DFT results

PBEsol predicts that MgZr3Co2 (P4/mmm) has an incompressibility of 95 GPa.